Computed values

ordered Ga0.5Al0.5P (space group P3m1, No. 156) was studied in GFN1-xTB (tight binding), where its elastic constant C44 equals 30.40 GPa, its Poisson's ratio (Hill average) equals 0.268, its Vickers hardness (empirical estimate) equals 5.671 GPa, its longitudinal speed of sound in a polycrystal equals 6.282 km/s, its transverse speed of sound in a polycrystal equals 3.536 km/s and its elastic Debye temperature equals 418.5 K. Within vdW-DF2, ordered Si0.5Ge0.25Sn0.25 (space group Cm, No. 8) (+1.8% shear strain between [010] and [100]) is found to have a computed band gap of 0.00 eV.